DFT results

Q: What does PBEsol+SOC give for orthorhombic Al1 Nd2 Ni2 (Immm, No. 71)?
A: The magnetic moment per atom is 1.37 μ_B/atom.

Q: What does DFT-r2SCAN give for Sn-site As in tetragonal O4 Sn1 Sr2 (P42/ncm, No. 138) (1 in 4) (remark: doubtful)?
A: The total spin magnetic moment of the cell is 0.111 μB and the highest spin moment of any atom is 0.023 μB.

Q: What does MS0 give for CdBe2Se3 (Cc) (remark: doubtful: it includes the strain energy of another functional's geometry)?
A: The formation energy per atom is -0.78 eV atom⁻¹.

Task: estimate the DFT-r2SCAN result for rhombohedral Ag1 Au2 Ga1 Sc4 (11-20) (R-3m, No. 166) (7.1 Å film).
Answer: density of states N(E) averaged over approximately EF ± 0.2 eV 0.706 states/eV per atom

Q: What does DFT-r2SCAN give for monoclinic As1 N3 Pt2 (P21, No. 4)?
A: The calculated energy band gap is 0.00 eV.

Task: estimate the DFT-PBEsol result for ZrVMoGa4 (I-4m2).
Answer: density of states N(E) averaged over approximately EF ± 0.4 eV 0.525 states/eV per atom, shear modulus (VRH average) 90.65 GPa, E_Hill 227.9 GPa, highest phonon frequency at q = 0 for the cell used in the calculation 303.0 1/cm, ZrV2Ga4–ZrMo2Ga4 mixing energy (I4/mmm endmembers as reference) -11.87 meV per atom and νH 0.257

Q: What does DFT-r2SCAN give for a neutral vacancy on the As sublattice (site 1 of 3) in triclinic As1 In2 N1 (P1, No. 1) (24-atom cell, from the pure elements)?
A: The defect formation enthalpy ΔHf is 1.69 eV.

Q: What does DFT-PBEsol give for tetragonal Co1 Mn3 (P4/mmm, No. 123) (remark: doubtful)?
A: The lowest optical phonon frequency at Γ (imaginary shown as negative) is 204.8 1/cm.

Q: What does SevenNet-0 (machine-learned potential) give for monoclinic Nb1 O4 V1 (010) (C2/c, No. 15) (10.0 Å film)?
A: The surface energy per unit area is 0.30 J/m².

Task: estimate the DFT-HSE06 result for neutral interstitial Hf in monoclinic Hf1 Ni2 Si3 (C2/m, No. 12) (48-atom cell).
Answer: density of states N(E) averaged over approximately EF ± 0.4 eV 0.300 states/eV per atom

Task: estimate the r2SCAN+SOC result for the (100) surface of Sc2In2GaN5 (C2/m) (9.2 Å film).
Answer: work function Φ 5.23 eV

Q: What does DFT-PBEsol give for cubic Br6 Po1 Rb2 (Fm-3m, No. 225)?
A: The bulk modulus B0 is 13 GPa.

Q: What does SevenNet-l3i5+D3(BJ) (machine-learned potential) give for a sheet of monoclinic Mo1 S3 Se1 W1 (P2/m, No. 10) (1 layer)?
A: The cleaving energy is 0.55 J/m².

Q: What does optB88-vdW give for β-OsP4 (001) (11.7 Å film) (remark: doubtful: it includes the strain energy of another functional's geometry)?
A: The surface energy per unit area is 1.86 J/m².

Task: estimate the DD-RSH-CAM result for Pb-site Na in beta-PbO (1 in 16) (remark: doubtful: the run may have ended in a false, metastable or unconverged electronic or spin state).
Answer: calculated largest energy gap near the Fermi level 2.330 eV and calculated occupied-unoccupied gap 0.000 eV
In the lab, undoped PbO (massicot, Pbcm) shows a band gap of 2.8 eV.

Q: What does DFT-HSE06 give for rhombohedral Al5 Cu1 Ni2 (11-20) (R3m, No. 160) (5.6 Å film)?
A: The work function Φ is 4.29 eV.

Q: What does DFT-r2SCAN give for trigonal Co5 Ni3 Ru2 (P3m1, No. 156) (remark: doubtful)?
A: The formation energy per atom is 0.11 eV atom⁻¹.

Q: What does PET-MAD-S 1.6 (machine-learned potential) give for Te-site Cl (site 3 of 3) in monoclinic Ag2 Al1 Te3 (Cc, No. 9) (1 in 18)?
A: The substitution energy E_sub is -1.49 eV.

Q: What does DFT-PBEsol give for orthorhombic Au2 Ba1 S4 Sn1 (I222, No. 23)?
A: The me* is 0.40 mₑ.

Task: estimate the r2SCAN+rVV10 result for a neutral Ca vacancy (next to 10 Ag and 8 Zn) in Ca2Ag5Zn5 (Pmmm) (24-atom cell).
Answer: density of states N(E) averaged over approximately EF ± 0.4 eV 0.392 states/eV per atom

Q: What does HSE12 give for tetragonal Mn1 N1 (110) (I4/m, No. 87) (10.5 Å film) (remark: doubtful)?
A: The calculated energy band gap is 0.29 eV.

Q: What does WC give for trigonal As2 Sr3 (0001) (P-3m1, No. 164) (6.7 Å film) (remark: doubtful: it includes the strain energy of another functional's geometry)?
A: The surface energy per unit area is 0.50 J/m².

Q: What does HSE12 give for orthorhombic As1 Ba2 Bi1 Hg1 (100) (Cmc21, No. 36) (7.2 Å film)?
A: The ionization potential (IP) is 3.82 eV.

Task: estimate the DFT-PBEsol result for a neutral Ga-on-Pd antisite in CaPtPdGa2 (P4/nmm) (30-atom cell).
Answer: density of states N(E) averaged over approximately EF ± 0.4 eV 0.473 states/eV per atom

Q: What does BEEF-vdW give for Se-site P (site 2 of 2) in orthorhombic Re1 S4 Se4 W3 (Pmm2, No. 25) (1 in 8)?
A: The density of states N(E) averaged over approximately EF ± 0.4 eV is 0.340 states/eV per atom, the total spin magnetic moment of the cell is 0.002 μB and the highest spin moment of any atom is 0.001 μB.

Task: estimate the DFT-PBEsol result for tetragonal Al1 Co8 (001) (I4/mmm, No. 139) (5.2 Å film).
Answer: surface energy per unit area 2.90 J/m²

Q: What does r2SCAN+D3(BJ)-ATM give for Bi substituting for Si (site 4 of 7) in Si7C3 (Cm) (1 in 21)?
A: The density of states N(E) averaged over approximately EF ± 0.4 eV is 0.118 states/eV per atom.

Q: What does BLYP give for Li substituting for Na (site 1 of 2) in KNa2LaCl6 (R3) (1 in 6)?
A: The calculated largest energy gap near the Fermi level is 4.324 eV and the calculated occupied-unoccupied gap is 4.324 eV.

Task: estimate the HSE12 result for Zn substituting for Al (site 2 of 2) in MgAl4O7 (C2/c) (1 in 16).
Answer: calculated largest energy gap near the Fermi level 4.867 eV, calculated occupied-unoccupied gap 1.041 eV, total spin magnetic moment of the cell 1 μB and highest spin moment of any atom 0.530 μB

Task: estimate the DFT-r2SCAN result for a neutral Au-on-Mg antisite defect (next to 2 Au, 2 Mg and 10 Zn) in orthorhombic Au1 Mg2 Zn3 (Fmmm, No. 69) (36-atom cell).
Answer: average outward displacement of the defect's nearest neighbors -0.022 Å and largest atomic shift in the host crystal 0.102 Å

Task: estimate the DFT-r2SCAN result for a neutral H interstitial in tetragonal As4 In5 N1 (I-4, No. 82) (30-atom cell, from the pure elements).
Answer: defect formation enthalpy ΔHf 0.71 eV

Q: What does r2SCAN+SOC give for Ag-site Cu in tetragonal Ag2 Ga1 Ge1 Sr1 (I4mm, No. 107) (1 in 10) (remark: doubtful: it includes the strain energy of another functional's geometry)?
A: The substitution energy E_sub is 0.06 eV.